Compound & Space group & System & Theory & Energy of formation [eV] \\
\hline
orthorhombic MgNiGeO4 & Imma & neutral nickel vacancy (V_Ni), Ni-rich limit & r²SCAN+U & 5.06 \\
triclinic Fe7Ti3O15 & P-1 & neutral titanium vacancy (V_Ti), Ti-rich limit & r²SCAN+U & 6.54 \\
Cu2Ga2TeSe3 & C2 & neutral Cu vacancy, Cu-rich & r²SCAN+rVV10 & 0.12 \\
tetragonal Sc2Mg2Ag & I4/mmm & neutral scandium vacancy (V_Sc), Sc-rich limit & r2SCAN & 1.45 \\
CdGeO3 ilmenite & R-3 & neutral Cd vacancy, Cd-rich & r2SCAN & 5.59 \\
rhombohedral CaHfN2 & R-3m & neutral nitrogen vacancy (V_N), N-rich limit & r2SCAN & 3.61 \\
cubic LiSr4B3N6 & Im-3m & neutral nitrogen vacancy (V_N), N-rich limit & r2SCAN & 3.74 \\
tetragonal CuCd2GaTe4 & I-42m & neutral copper vacancy (V_Cu), Cu-rich limit & r2SCAN & 0.42 \\
Ca2Ag7 & Cmcm & neutral Ca vacancy, Ca-rich & r2SCAN & 2.24 \\
GdAg2Au & Pmmn & neutral Ag vacancy, Ag-rich & r2SCAN & 0.66 \\
orthorhombic Ba2In2O5 & Ima2 & neutral oxygen vacancy (V_O), O-rich limit & r2SCAN & 3.16 \\
LiBiSiO4 & Pna21 & neutral Si vacancy, Si-rich & r2SCAN & 11.68 \\